Simulation summary

| compound | symmetry | case | functional | workfunction [eV] |
|---|---|---|---|---|
| Sc2HfN3 | I4/mmm | (110) surface | r2SCAN | 2.07 |
| Pt4Cu2ZnAl | Cmmm | (021) surface | r2SCAN | 4.82 |